bismuth manganese chloride BiMnCl6 in No. 5 | r2SCAN+U+rVV10 | net spin moment 0.50 μB per atom
Br2LaO2Pu in No. 99 | r2SCAN+rVV10 | net spin moment 0.83 μB per atom
BaFMnSb in No. 129 | r2SCAN+rVV10 | net spin moment 0.00 μB per atom
magnesium ruthenium oxide Mg6RuO8 in No. 225 | r2SCAN meta-GGA | net spin moment 0.00 μB per atom
titanium vanadium carbide Ti3VC2 in No. 74 | r2SCAN meta-GGA | net spin moment 0.00 μB per atom
CaNi3 in R-3m | r2SCAN meta-GGA | net spin moment 0.26 μB per atom
ytterbium oxyselenide (Yb2O2Se) in No. 164 | r2SCAN meta-GGA | net spin moment 0.36 μB per atom
strontium gadolinium oxide SrGd2O4 in No. 62 | r2SCAN meta-GGA | net spin moment 0.00 μB per atom
titanium palladium antimonide Ti6PdSb in No. 200 | r2SCAN meta-GGA | net spin moment 0.00 μB per atom
AmI2Se2 in No. 2 | r2SCAN+rVV10 | net spin moment 0.00 μB per atom
magnesium vanadium oxide MgV8O20 in No. 6 | r2SCAN+U+rVV10 | net spin moment 0.07 μB per atom
strontium rhodium oxide Sr6Rh5O15 in No. 155 | r2SCAN meta-GGA | net spin moment 0.00 μB per atom